Relaxed structures from a DFT study of interstitial Zn at the Al core of the 90° Shockley partial in AlAs (F-43m)

They can include metastable forms and reference structures, such as a clean host or a free molecule. Learned potentials proposed many of the starting structures, and made any amorphous part.

The defect in the dipole's cell (Al288As288Zn, charge +2), relaxed in r2SCAN:
577
Lattice="19.6482 -19.728 0.0167 22.0094 19.728 -0.0284 0 0 16.0645" pbc="T T T"
Al 22.72 -16.016 0.014
As 15.68 -13.556 0.01
As 22.628 -13.558 0.008
Al 18.005 -12.732 0.01
As 10.991 -10.267 0.022
As 17.979 -10.267 0.006
Al 20.302 -9.45 0.005
As 20.343 -6.987 0.003
As 27.231 -7.008 0.001
Al 22.663 -6.161 0.001
Al 29.538 -6.219 0.023
Al 8.605 -6.148 0.015
As 29.604 -3.752 0.017
As 36.273 -3.797 -0.008
As 8.502 -3.682 0.016
As 22.797 -3.698 -0.003
Al 3.8 -2.866 0.011
As 18.586 -0.425 -0.006
Al 1.081 0.42 0.013
Al 7.806 0.452 0.031
As 35.473 2.833 0.009
As 21.21 2.879 -0.006
As 14.474 3.105 -0.005
Al 23.542 3.717 -0.007
Al 37.796 3.71 -0.015
Al 16.772 3.812 0.001
As 30.655 6.117 0.039
As 16.782 6.239 0.007
As 23.645 6.174 -0.001
Al 12.17 6.997 -0.012
Al 19.083 7.026 0
Al 25.974 6.989 0.005
Al 32.991 6.97 0.004
As 12.158 9.428 -0.006
As 19.078 9.47 0.007
As 26.003 9.452 0
Al 14.462 10.223 0.031
Al 21.379 10.292 -0.003
Al 28.329 10.273 0.012
As 21.324 12.748 -0.008
As 28.294 12.741 -0.006
Al 16.72 13.485 -0.002
Al 23.63 13.568 -0.012
As 23.504 16.027 -0.025
Al 18.879 16.83 -0.023
As 3.42 -0.418 0.075
Al 14.222 0.704 0.145
Al 30.64 3.634 0.099
As 14.429 12.665 0.075
Al 31.92 -3.021 0.23
As 32.474 -0.613 0.743
Al 11.401 0.571 1.582
As 34.774 -0.617 1.749
As 12.253 -3.605 1.873
As 28.853 -0.477 1.942
Al 24.383 0.427 1.933
As 10.988 2.951 1.947
As 16.974 -16.841 2.012
Al 19.285 -16.011 2.018
As 19.172 -13.554 2.016
As 26.063 -13.517 1.994
Al 14.479 -12.762 2.02
Al 21.481 -12.733 2.016
As 14.478 -10.279 2.014
As 21.452 -10.275 2.011
As 28.34 -10.279 1.999
Al 30.653 -9.52 2.014
Al 9.828 -9.412 2.035
Al 16.814 -9.45 2.016
Al 23.757 -9.447 2.012
As 30.643 -7.09 2.017
As 16.859 -6.977 2.018
As 23.791 -6.992 2.008
As 9.835 -6.915 2.023
Al 19.199 -6.163 2.012
Al 26.101 -6.19 2.006
Al 12.189 -6.099 1.957
As 5.021 -3.673 2.026
As 19.337 -3.698 2.015
As 26.199 -3.728 1.999
Al 35.147 -3.048 2.018
Al 21.68 -2.862 2.001
Al 28.504 -2.936 2.016
Al 14.688 -2.841 1.973
As 22.029 -0.412 1.984
Al 17.526 0.429 2.01
Al 39.31 0.434 1.968
As 4.22 2.873 2
As 17.787 2.881 2.013
As 24.704 2.876 1.991
Al 34.198 3.587 2.02
Al 20.098 3.713 2.009
Al 27.07 3.681 2.002
Al 6.471 3.772 1.981
Al 13.277 3.815 1.997
As 27.147 6.15 2.009
As 34.151 6.084 2.003
As 13.303 6.239 2.012
As 20.19 6.17 2.01
Al 8.71 7.014 1.968
Al 15.62 6.999 2.019
Al 22.501 7.004 2.009
As 15.616 9.437 2.035
As 29.515 9.445 2.021
As 22.527 9.465 2.008
Al 17.914 10.258 2.017
Al 24.844 10.289 2.008
As 17.867 12.709 2.017
As 24.808 12.755 2
Al 20.156 13.549 2.002
Al 27.127 13.588 2.005
As 20.032 16.007 1.987
Al 22.317 16.85 1.983
As 21.978 19.304 1.985
Al 32.933 -6.307 2.125
Al 7.341 -2.803 2.059
As 15.2 -0.409 2.058
Al 4.615 0.427 2.059
Al 29.491 6.959 2.05
As 7.007 -0.347 2.181
As 31.768 2.782 2.154
As 32.889 -3.872 2.267
Al 31.081 0.412 2.478
As 11.839 -0.445 3.755
Al 11.173 -2.829 3.943
As 38.107 -0.423 3.917
Al 27.707 0.415 3.897
Al 35.731 0.419 3.886
As 20.438 -16.849 4.023
Al 22.735 -16.019 4.03
As 15.678 -13.564 4.022
As 22.628 -13.565 4.023
Al 18.004 -12.738 4.022
Al 24.922 -12.736 4.021
As 10.993 -10.277 4.035
As 17.981 -10.275 4.019
As 24.885 -10.289 4.018
Al 20.303 -9.455 4.019
Al 27.188 -9.497 4.013
Al 13.318 -9.411 4.015
As 27.187 -7.06 4.016
As 20.346 -6.994 4.015
As 13.34 -6.917 3.997
Al 29.501 -6.341 4.025
Al 22.663 -6.165 4.014
Al 15.698 -6.124 4.019
Al 8.676 -6.026 4.036
As 29.491 -3.922 4.008
As 36.28 -3.773 4.048
As 22.791 -3.705 4.008
As 15.8 -3.647 4.024
As 8.696 -3.501 4.039
Al 3.782 -2.875 4.026
Al 18.192 -2.855 4.016
Al 25.11 -2.884 4.004
As 3.43 -0.423 4.019
As 25.406 -0.427 3.974
Al 1.109 0.425 3.997
Al 20.914 0.425 4.012
As 28.219 2.838 4.032
As 14.346 2.889 3.987
As 21.221 2.876 4.012
As 35.451 2.861 4.008
As 7.564 3.015 4.001
Al 16.654 3.707 4.016
Al 23.552 3.711 4.003
Al 37.793 3.703 3.986
Al 9.853 3.803 3.996
As 9.864 6.237 3.968
As 16.733 6.158 4.024
As 23.657 6.175 4.011
Al 12.161 7.026 4.019
Al 19.041 6.981 4.017
Al 25.986 7 4.014
Al 32.993 6.958 4.018
As 19.059 9.434 4.019
As 12.153 9.456 4.02
As 26.025 9.473 4.012
Al 21.361 10.272 4.015
Al 28.354 10.314 4.021
As 21.314 12.73 4.009
As 28.355 12.804 4.008
Al 16.721 13.5 4.033
Al 23.619 13.557 4.005
As 23.491 16.015 3.992
Al 18.875 16.852 3.985
As 18.554 -0.407 4.055
Al 14.113 0.438 4.072
Al 30.626 3.627 4.15
As 30.651 6.109 4.082
Al 14.468 10.213 4.051
As 14.447 12.645 4.092
Al 31.701 -3.046 4.269
Al 8.029 0.617 4.273
As 31.188 -0.627 4.803
Al 10.344 0.608 5.4
As 28.878 -0.623 5.778
As 34.802 -0.482 5.925
Al 39.29 0.423 5.934
As 10.994 2.929 5.949
As 16.955 -16.851 6.024
Al 19.274 -16.022 6.03
As 19.165 -13.563 6.032
As 26.064 -13.523 6.041
Al 14.514 -12.723 6.031
Al 21.477 -12.742 6.032
As 14.493 -10.251 6.02
As 21.444 -10.284 6.029
As 28.342 -10.279 6.023
Al 23.751 -9.459 6.025
Al 30.649 -9.501 6.047
Al 9.829 -9.411 6.042
Al 16.826 -9.438 6.024
As 16.868 -6.972 6.015
As 23.776 -7.007 6.025
As 9.839 -6.915 6.039
Al 19.205 -6.16 6.02
Al 26.087 -6.223 6.028
Al 12.187 -6.079 6.025
As 26.16 -3.77 6.022
As 4.999 -3.705 6.023
As 19.341 -3.7 6.013
As 12.249 -3.585 6.031
Al 28.467 -3.043 6.005
Al 21.682 -2.865 6.016
Al 35.122 -2.945 6.037
Al 7.307 -2.815 6.035
As 22.032 -0.417 6.013
Al 24.357 0.439 5.997
As 4.214 2.877 6.025
As 17.76 2.868 6.023
As 24.688 2.885 6.018
Al 13.275 3.746 6.002
Al 20.079 3.7 6.016
Al 27.041 3.704 6.017
Al 6.48 3.761 6.035
As 13.298 6.188 6.008
As 20.181 6.16 6.022
As 27.138 6.167 6.028
As 34.198 6.163 6.026
Al 8.714 7.009 5.992
Al 15.604 6.981 6.034
Al 22.495 6.992 6.018
As 22.522 9.452 6.021
As 29.512 9.462 6.036
Al 17.914 10.241 6.029
Al 24.839 10.275 6.019
As 17.876 12.689 6.029
As 24.798 12.738 6.012
Al 20.157 13.553 6.015
Al 27.116 13.566 6.011
As 20.032 16.016 5.996
Al 22.319 16.856 5.998
As 21.993 19.315 5.97
As 30.641 -7.066 6.054
Al 32.942 -6.299 6.112
Al 14.665 -2.803 6.058
As 6.738 -0.413 6.095
Al 4.462 0.418 6.06
Al 17.395 0.424 6.068
Al 34.275 3.698 6.051
Al 29.479 6.982 6.065
As 15.613 9.423 6.054
As 32.906 -3.861 6.197
As 15.007 -0.355 6.186
As 31.945 2.834 6.173
Al 32.592 0.455 6.489
As 10.207 -0.418 7.684
Al 10.827 -2.801 7.938
As 25.564 -0.421 7.945
Al 27.947 0.42 7.911
Al 35.956 0.399 7.886
As 20.43 -16.852 8.04
Al 22.726 -16.019 8.043
As 15.68 -13.555 8.042
As 22.633 -13.559 8.041
Al 18.005 -12.73 8.041
Al 24.92 -12.699 8.035
As 17.978 -10.266 8.037
As 24.899 -10.253 8.035
Al 27.212 -9.468 8.035
Al 13.325 -9.432 8.033
Al 20.301 -9.448 8.036
As 13.368 -6.955 8.011
As 20.341 -6.985 8.034
As 27.232 -7.013 8.039
Al 15.719 -6.152 8.029
Al 22.662 -6.161 8.032
Al 8.605 -6.137 8.049
As 36.273 -3.797 8.024
As 8.511 -3.677 8.048
As 15.854 -3.692 8.021
As 22.795 -3.697 8.027
Al 3.802 -2.869 8.04
Al 18.218 -2.87 8.027
Al 25.12 -2.867 8.021
As 18.593 -0.428 8.017
As 38.257 -0.435 7.973
Al 1.082 0.419 8.04
Al 20.914 0.427 8.008
As 35.473 2.833 8.041
As 7.63 2.879 8.011
As 21.21 2.877 8.025
As 28.25 2.859 8.003
As 14.418 3.012 8.021
Al 23.54 3.716 8.024
Al 37.796 3.71 8.017
Al 9.88 3.769 7.954
Al 16.704 3.765 8.032
As 9.862 6.206 7.991
As 16.763 6.202 8.04
As 23.644 6.173 8.03
Al 12.165 6.992 8.014
Al 19.062 7.007 8.033
Al 25.973 6.988 8.037
Al 32.991 6.972 8.036
As 12.158 9.425 8.024
As 19.071 9.456 8.039
As 26.002 9.452 8.032
Al 21.372 10.284 8.029
Al 28.328 10.275 8.044
As 21.321 12.742 8.024
As 28.296 12.741 8.026
Al 16.72 13.484 8.03
Al 23.628 13.565 8.02
As 23.504 16.024 8.007
Al 18.879 16.829 8.009
As 10.991 -10.266 8.055
Al 29.538 -6.219 8.056
As 29.603 -3.752 8.05
As 3.419 -0.421 8.092
Al 7.918 0.408 8.056
Al 30.64 3.635 8.131
As 30.656 6.117 8.071
Al 14.46 10.221 8.062
As 14.429 12.664 8.107
Al 31.919 -3.021 8.263
Al 13.992 0.615 8.275
As 32.473 -0.613 8.776
Al 11.662 0.588 9.369
As 34.774 -0.618 9.781
As 12.259 -3.576 9.889
As 10.996 2.913 9.94
As 16.974 -16.842 10.044
Al 19.284 -16.01 10.048
As 19.172 -13.554 10.046
As 26.069 -13.527 10.029
Al 21.481 -12.732 10.045
As 14.477 -10.277 10.046
As 21.451 -10.274 10.042
As 28.345 -10.298 10.041
Al 30.653 -9.523 10.043
Al 16.814 -9.449 10.047
Al 23.757 -9.447 10.043
As 30.642 -7.092 10.049
As 16.859 -6.977 10.049
As 23.789 -6.991 10.04
Al 19.198 -6.162 10.043
Al 26.1 -6.19 10.04
Al 12.191 -6.068 9.986
As 19.337 -3.698 10.044
As 26.198 -3.727 10.031
Al 35.146 -3.049 10.049
Al 21.68 -2.861 10.032
Al 28.503 -2.935 10.049
Al 14.707 -2.822 10.011
As 28.851 -0.476 9.973
As 22.042 -0.412 10.006
Al 24.39 0.428 9.96
Al 39.309 0.434 9.999
As 4.223 2.871 10.033
As 17.785 2.874 10.036
As 24.708 2.878 10.021
Al 20.091 3.712 10.037
Al 27.072 3.683 10.033
Al 6.48 3.76 9.985
Al 13.254 3.811 10
As 34.151 6.084 10.035
As 13.306 6.238 10.036
As 20.189 6.168 10.04
As 27.149 6.151 10.04
Al 8.723 6.989 10.005
Al 15.617 6.997 10.045
Al 22.499 7.002 10.039
As 22.526 9.463 10.039
Al 17.913 10.257 10.047
Al 24.842 10.288 10.039
As 17.866 12.708 10.048
As 24.807 12.752 10.032
Al 20.156 13.548 10.034
Al 27.125 13.585 10.035
As 20.031 16.006 10.018
Al 22.316 16.848 10.013
As 21.977 19.303 10.012
Al 14.479 -12.761 10.052
Al 9.83 -9.404 10.066
As 9.841 -6.907 10.054
As 5.019 -3.678 10.057
Al 7.341 -2.814 10.085
As 15.287 -0.425 10.078
Al 4.602 0.424 10.074
Al 17.566 0.417 10.053
Al 34.198 3.587 10.052
Al 29.492 6.962 10.082
As 15.616 9.436 10.065
As 29.518 9.449 10.053
Al 32.932 -6.308 10.156
As 6.981 -0.364 10.173
As 31.768 2.782 10.186
As 32.888 -3.873 10.299
Al 31.08 0.413 10.51
As 11.821 -0.403 11.711
As 38.108 -0.423 11.949
Al 27.707 0.416 11.93
Al 35.731 0.418 11.918
Al 9.864 3.742 11.93
Al 24.919 -12.736 12.045
As 24.885 -10.289 12.048
Al 20.302 -9.454 12.05
Al 27.189 -9.501 12.044
Al 13.318 -9.406 12.046
As 27.187 -7.063 12.048
As 20.345 -6.993 12.047
As 13.341 -6.911 12.024
Al 22.661 -6.163 12.046
As 29.491 -3.923 12.04
As 22.79 -3.703 12.04
Al 18.202 -2.856 12.049
Al 25.109 -2.88 12.036
Al 11.189 -2.786 11.956
As 3.421 -0.426 12.041
As 25.406 -0.424 12.007
Al 1.101 0.424 12.026
Al 14.125 0.415 12.036
Al 20.957 0.427 12.045
As 14.347 2.88 11.995
As 21.231 2.879 12.038
As 35.451 2.86 12.04
As 7.558 3.02 12.04
Al 16.656 3.704 12.032
Al 23.559 3.715 12.032
Al 37.792 3.702 12.018
As 9.879 6.185 12.018
As 23.661 6.178 12.041
Al 12.165 7.023 12.033
Al 19.043 6.981 12.046
Al 25.989 7.003 12.045
As 26.027 9.475 12.043
Al 21.362 10.271 12.046
As 21.313 12.73 12.041
As 28.358 12.806 12.039
Al 23.618 13.556 12.036
As 23.488 16.014 12.024
Al 18.875 16.851 12.016
As 20.436 -16.85 12.054
Al 22.731 -16.017 12.056
As 15.677 -13.564 12.054
As 22.626 -13.564 12.054
Al 18.003 -12.737 12.053
As 10.994 -10.275 12.066
As 17.98 -10.275 12.051
Al 29.5 -6.342 12.056
Al 15.702 -6.129 12.054
Al 8.68 -6.02 12.065
As 36.279 -3.773 12.08
As 15.811 -3.657 12.058
As 8.705 -3.492 12.068
Al 3.778 -2.879 12.053
As 18.619 -0.415 12.082
As 28.22 2.839 12.064
As 30.652 6.11 12.113
As 16.736 6.157 12.05
Al 32.993 6.96 12.05
As 19.059 9.434 12.05
As 12.15 9.453 12.05
Al 14.467 10.211 12.078
Al 28.357 10.316 12.052
As 14.446 12.643 12.123
Al 16.72 13.499 12.064
Al 30.627 3.628 12.182
Al 31.7 -3.046 12.301
Al 7.883 0.611 12.262
As 31.187 -0.627 12.835
Al 10.224 0.555 13.263
As 28.878 -0.622 13.811
As 14.494 -10.251 14.05
As 19.346 -3.702 14.049
As 12.256 -3.576 14.049
Al 28.467 -3.042 14.037
As 34.802 -0.482 13.958
Al 24.366 0.44 14.036
Al 39.29 0.422 13.967
As 11.027 2.928 14.004
As 17.776 2.884 14.046
Al 20.096 3.708 14.041
Al 27.042 3.706 14.05
Al 13.339 3.795 14.002
As 13.308 6.221 14.037
Al 8.714 6.998 14.018
Al 22.502 6.995 14.048
As 24.798 12.738 14.043
Al 20.159 13.556 14.047
Al 27.115 13.562 14.04
As 20.032 16.018 14.028
Al 22.319 16.857 14.03
As 21.994 19.316 14.005
As 16.954 -16.851 14.056
Al 19.272 -16.022 14.062
As 19.163 -13.563 14.064
As 26.058 -13.514 14.071
Al 14.514 -12.723 14.062
Al 21.474 -12.741 14.063
As 21.443 -10.283 14.061
As 28.344 -10.289 14.052
Al 23.748 -9.458 14.054
Al 30.649 -9.504 14.078
Al 9.831 -9.41 14.073
Al 16.828 -9.441 14.058
As 30.641 -7.068 14.086
As 16.871 -6.975 14.051
As 23.775 -7.005 14.056
As 9.841 -6.912 14.069
Al 32.942 -6.301 14.143
Al 19.208 -6.162 14.055
Al 26.086 -6.219 14.057
Al 12.192 -6.079 14.052
As 26.159 -3.767 14.053
As 4.992 -3.708 14.055
Al 21.687 -2.864 14.051
Al 35.122 -2.946 14.069
Al 7.302 -2.834 14.055
Al 14.681 -2.818 14.087
As 6.698 -0.427 14.131
As 15.087 -0.364 14.143
As 22.045 -0.417 14.059
Al 4.424 0.417 14.091
Al 17.468 0.437 14.07
As 4.206 2.879 14.057
As 24.69 2.888 14.05
Al 34.275 3.698 14.083
Al 6.463 3.777 14.065
As 20.189 6.166 14.052
As 27.139 6.169 14.06
As 34.198 6.162 14.057
Al 15.623 6.996 14.059
Al 29.48 6.983 14.097
As 15.616 9.434 14.084
As 22.524 9.455 14.052
As 29.513 9.464 14.067
Al 17.918 10.247 14.059
Al 24.841 10.276 14.051
As 17.877 12.694 14.06
As 32.906 -3.862 14.229
As 31.945 2.834 14.205
Al 32.592 0.455 14.521
Zn 12.012 0.936 15.198
As 10.085 -0.499 15.756
Al 27.948 0.42 15.946
Al 35.956 0.399 15.918
As 13.37 -6.958 16.04
Al 10.846 -2.889 15.981
As 25.566 -0.421 15.984
As 38.258 -0.434 16.006
Al 20.914 0.429 16.048
As 7.618 2.908 16.045
As 28.25 2.859 16.036
Al 9.869 3.784 16.019
As 9.865 6.212 16.024
As 20.427 -16.852 16.073
Al 24.912 -12.693 16.068
As 24.897 -10.249 16.065
Al 27.209 -9.461 16.059
Al 13.327 -9.436 16.063
Al 15.721 -6.156 16.063
As 15.857 -3.691 16.058
Al 18.225 -2.871 16.06
Al 25.121 -2.867 16.055
